Within HSE06, Fr$_{2}$NaGaCl$_{5}$F (space group I4mm) (remark: doubtful: it includes the strain energy of another functional's geometry) is found to have a ΔH$_{mix}$ relative to Fr$_{2}$NaGaF$_{6}$ (Fm-3m) and Fr$_{2}$NaGaCl$_{6}$ (Fm-3m) of 13.72 meV atom⁻¹.